formula & space group & case & method & remark & result \\
\hline
α-quartz SiO2 & P3221 & Ge on Si's site next to N on O's site, charge +1, spin 1, about C1 symmetry, nucleus: N with 1 Si at 1.81 Å and 1 Ge at 1.90 Å, part of the defect and with the most spin & DFT-HSE06 & - & p-orbital spin population in the atom's PAW sphere 1.175 electrons \\
NiSi2 & Fm-3m & averaged over orientations, single crystal with fully diffuse surfaces & PBEsol + a Boltzmann size-effect model & not checked against measurements; its bulk resistivity comes from a calculation that missed its lab check & 295 K resistivity of a square nanowire, 5 nm × 5 nm cross-section 37.5 μΩ·cm; 295 K resistivity of a square nanowire, 10 nm × 10 nm cross-section 24.2 μΩ·cm; 295 K resistivity of a square nanowire, 20 nm × 20 nm cross-section 17.4 μΩ·cm; 295 K resistivity of a square nanowire, 50 nm × 50 nm cross-section 13.3 μΩ·cm \\
amorphous 1:3:2 indium-gallium-zinc oxide & - & O atom (bonded to 1 In and 2 Ga; 2.35 Å from the defect) at interstitial H (charge +1; as a hydroxyl; nearest metals Ga at 2.3 Å, Zn at 2.7 Å, In at 2.7 Å, Ga at 2.9 Å and In at 2.9 Å) & DFT-r2SCAN & such values missed their lab check; a learned potential made the glass & ¹⁷O C_Q 4.96 MHz; EFG asymmetry parameter η 0.08 \\
MoO2I2/HCHO thermal ALD process for Mo on Mo(110) & - & doses: 10 Pa for 2 s then 100 Pa for 10 s, with 5 s purges & a mean-field microkinetic model on optB88-vdW//rev-vdW-DF2 (worse than guessing on published processes) & this model missed its lab check; saturation is unsure, as dense layers rebuild the surface; no growth of Mo, with solid MoO2 favoured; that may be false, as this functional puts deposition too far uphill & net GPC (Mo, 400 °C) 0.00 atoms/nm² \\
CFCOH adsorbed on Rh(211) & - & - & optB88-vdW//rev-vdW-DF2 & the same calculation in rev-vdW-DF2 missed its lab check & adsorption energy, with more negative values meaning stronger binding -4.58 eV; ΔEf [H2O(g)/CH4(g)/HF(g)/H2(g) reference] 2.48 eV \\
amorphous phase of InGaZnO4 (270 K/ps quench) & - & Zn atom (bonded to 4 O at 1.92 to 2.15 Å), defect-free, quenched sample 1 & r²SCAN with semicore states & such values missed their lab check; a learned potential made the glass & zinc-67 quadrupolar coupling C_Q 28.5 MHz \\
amorphous In-Ga-Zn oxide (In:Ga:Zn = 3:2:1) & - & In atom (bonded to 6 O; 3.99 Å from the defect) at an O vacancy holding two H (charge 0; as two H on metals; the missing O was bonded to 2 In and 1 Zn; nearest metals In at 2.0 Å, Zn at 2.3 Å, In at 2.4 Å, Ga at 2.8 Å and Ga at 3.4 Å) & DFT-r2SCAN & such values missed their lab check, which had only other elements; a learned potential made the glass & quadrupole coupling constant C_Q of ¹¹⁵In 273 MHz; EFG asymmetry parameter η 0.75 \\
gas-phase DEA reaction WO2(NH2)2 + e⁻ → WO(NH2)2 + O⁻ & - & - & CCSD(T)//ωB97X-D3(BJ) & not checked against measurements & thermochemical reaction threshold ΔE(0 K) 5.76 eV \\